First-principles data

Formula, System, Method, Remark, Isotropic ¹¹⁵In HFCC [MHz], ¹¹⁵In HFCC (smallest-magnitude principal component) [MHz], Principal hyperfine parameter A_ii of ¹¹⁵In (second largest in magnitude) [MHz], ¹¹⁵In hyperfine coupling tensor principal component (largest in magnitude) [MHz]
amorphous InGaZnO4 (cooled at 3 K/ps), "In atom (neighbours O at 2.10, 2.11, 2.17, 2.17 and 2.35 Å; H at 2.17 Å; nearest metal Zn at 3.08 Å; 2.17 Å from the defect) at an O vacancy holding one H (charge 0; as H on metal; the missing O was bonded to 2 In, 1 Ga and 1 Zn; nearest metals Zn at 1.9 Å, Ga at 1.9 Å, In at 2.0 Å, In at 2.4 Å and Zn at 3.2 Å)", HSE06 on r2SCAN geometries, not checked against measurements; a learned potential made the glass; it may ionize in a larger cell; this method's Ga and In couplings were 30 to 70% too small in two measured radicals; the isotropic part lacks core polarization; this form is never the stable one in HSE06, 85.0, 76.0, 78.0, 102
non-crystalline In–Ga–Zn oxide with [In]:[Ga]:[Zn] = 1:1:2, "In atom (neighbours O at 2.09, 2.12, 2.14, 2.16 and 2.37 Å; nearest metal Ga at 3.08 Å; 4.77 Å from the defect) at an O vacancy holding one H (charge 0; as H on metal; the missing O was bonded to 1 In and 2 Zn; nearest metals In at 1.6 Å, Zn at 2.2 Å, Zn at 2.4 Å, Zn at 3.1 Å and Ga at 3.4 Å)", LAK on r2SCAN geometries, not checked against measurements; a learned potential made the glass; it may ionize in a larger cell; the isotropic part lacks core polarization; this form is never the stable one in HSE06, 265, 259, 260, 274
non-crystalline In–Ga–Zn oxide with [In]:[Ga]:[Zn] = 4:2:3, "In atom (neighbours O at 2.06, 2.06, 2.07 and 2.07 Å; nearest metal Ga at 3.18 Å; 4.78 Å from the defect) at an O vacancy (charge +1; the missing O was bonded to 1 In, 1 Ga and 1 Zn; nearest metals Ga at 1.9 Å, Zn at 2.3 Å, In at 2.6 Å, Zn at 3.0 Å and In at 3.5 Å)", LAK on r2SCAN geometries, not checked against measurements; a learned potential made the glass; it may ionize in a larger cell; the isotropic part lacks core polarization; this form is never the stable one in HSE06, 121, 120, 120, 124